First-principles data

Q: What does r2SCAN give for Ti5Mo4Pd (P4/mmm)?
A: The hyperbolic bandwidth is 0.00 eV and the average imaginary part of the interband relative permittivity (800–2500 nm) is 52.

Q: What does r2SCAN give for AuSn2 (R-3m)?
A: The hyperbolic bandwidth is 0.00 eV and the average imaginary part of the interband relative permittivity (800–2500 nm) is 41.

Task: estimate the r2SCAN result for Ca2Ni2RhGe2 (Pmma).
Answer: hyperbolic bandwidth 0.00 eV and average imaginary part of the interband relative permittivity (800–2500 nm) 39

Q: What does r2SCAN give for CaScRh (P4/nmm)?
A: The hyperbolic bandwidth is 0.00 eV and the average imaginary part of the interband relative permittivity (800–2500 nm) is 36.

Q: What does r2SCAN give for La7In3N2 (Cmmm)?
A: The hyperbolic bandwidth is 0.00 eV and the average imaginary part of the interband relative permittivity (800–2500 nm) is 30.

Q: What does r2SCAN give for AgIn8Bi2 (C2/m)?
A: The hyperbolic bandwidth is 0.00 eV and the average imaginary part of the interband relative permittivity (800–2500 nm) is 84.

Q: What does r2SCAN give for TaAu3Zn2 (P4/mmm)?
A: The hyperbolic bandwidth is 0.00 eV and the average imaginary part of the interband relative permittivity (800–2500 nm) is 45.

Task: estimate the r2SCAN result for BaCu2Zn (Pmmn).
Answer: hyperbolic bandwidth 0.00 eV and average imaginary part of the interband relative permittivity (800–2500 nm) 30

Task: estimate the r2SCAN result for Y3Ag4In2 (C2/m).
Answer: hyperbolic bandwidth 0.00 eV and average imaginary part of the interband relative permittivity (800–2500 nm) 40

Q: What does r2SCAN give for CaY5In6 (Immm)?
A: The hyperbolic bandwidth is 0.00 eV and the average imaginary part of the interband relative permittivity (800–2500 nm) is 29.

Q: What does r²SCAN+rVV10 give for Ba4AgTe3 (Pmmm)?
A: The hyperbolic bandwidth is 0.01 eV and the average imaginary part of the interband relative permittivity (800–2500 nm) is 1.8.

Task: estimate the r2SCAN result for Ba3Ag4Zn4 (Immm).
Answer: hyperbolic bandwidth 0.00 eV and average imaginary part of the interband relative permittivity (800–2500 nm) 42

Task: estimate the r2SCAN result for Y3Ru2Ir (P4/mmm).
Answer: hyperbolic bandwidth 0.00 eV and average imaginary part of the interband relative permittivity (800–2500 nm) 23

Q: What does r2SCAN give for YCu11Al (C2/m)?
A: The hyperbolic bandwidth is 0.00 eV and the average imaginary part of the interband relative permittivity (800–2500 nm) is 56.

Q: What does r2SCAN give for SrNi2Cu (R-3m)?
A: The hyperbolic bandwidth is 0.11 eV and the average imaginary part of the interband relative permittivity (800–2500 nm) is 17.

Task: estimate the r2SCAN result for CaZn3Al2 (Cmcm).
Answer: hyperbolic bandwidth 0.00 eV and average imaginary part of the interband relative permittivity (800–2500 nm) 39

Task: estimate the r2SCAN result for Mg3Rh2Ga3 (Cmcm).
Answer: hyperbolic bandwidth 0.00 eV and average imaginary part of the interband relative permittivity (800–2500 nm) 46

Task: estimate the r2SCAN result for LaNi3 (R-3m).
Answer: hyperbolic bandwidth 0.00 eV and average imaginary part of the interband relative permittivity (800–2500 nm) 27

Q: What does r2SCAN give for Sc3Ag2 (I4/mmm)?
A: The hyperbolic bandwidth is 0.00 eV and the average imaginary part of the interband relative permittivity (800–2500 nm) is 29.

Task: estimate the r2SCAN result for Ca2PtGa6 (P-3m1).
Answer: hyperbolic bandwidth 0.00 eV and average imaginary part of the interband relative permittivity (800–2500 nm) 52

Q: What does r2SCAN give for SrAg3Ge2 (C2/m)?
A: The hyperbolic bandwidth is 0.00 eV and the average imaginary part of the interband relative permittivity (800–2500 nm) is 26.

Q: What does r2SCAN give for Mg3Zn2In (Cmmm)?
A: The hyperbolic bandwidth is 0.00 eV and the average imaginary part of the interband relative permittivity (800–2500 nm) is 44.

Task: estimate the r²SCAN+rVV10 result for La2AsTe (P4/mmm).
Answer: hyperbolic bandwidth 0.00 eV and average imaginary part of the interband relative permittivity (800–2500 nm) 1.2

Q: What does r2SCAN give for La3Au3Zn8 (C2/m)?
A: The hyperbolic bandwidth is 0.00 eV and the average imaginary part of the interband relative permittivity (800–2500 nm) is 49.

Task: estimate the r2SCAN result for Mg3Ag2Ga3 (Cmcm).
Answer: hyperbolic bandwidth 0.00 eV and average imaginary part of the interband relative permittivity (800–2500 nm) 56

Q: What does r2SCAN give for SrAgGa6 (P4/mmm)?
A: The hyperbolic bandwidth is 0.00 eV and the average imaginary part of the interband relative permittivity (800–2500 nm) is 36.

Q: What does r2SCAN give for Ba2Zn2Sn3 (Cmcm)?
A: The hyperbolic bandwidth is 0.00 eV and the average imaginary part of the interband relative permittivity (800–2500 nm) is 22.

Q: What does r2SCAN give for SrLaRh5As2 (P4/mmm)?
A: The hyperbolic bandwidth is 0.00 eV and the average imaginary part of the interband relative permittivity (800–2500 nm) is 38.

Q: What does r2SCAN give for WC-type RuB?
A: The hyperbolic bandwidth is 0.27 eV and the average imaginary part of the interband relative permittivity (800–2500 nm) is 7.3.

Task: estimate the r2SCAN result for Hf3Pd4Zn4 (Immm).
Answer: hyperbolic bandwidth 0.00 eV and average imaginary part of the interband relative permittivity (800–2500 nm) 46

Q: What does r2SCAN give for ZrPd6Zn5 (Cmmm)?
A: The hyperbolic bandwidth is 0.00 eV and the average imaginary part of the interband relative permittivity (800–2500 nm) is 30.

Q: What does r2SCAN give for Ca6Au5Bi (Cmmm)?
A: The hyperbolic bandwidth is 0.00 eV and the average imaginary part of the interband relative permittivity (800–2500 nm) is 30.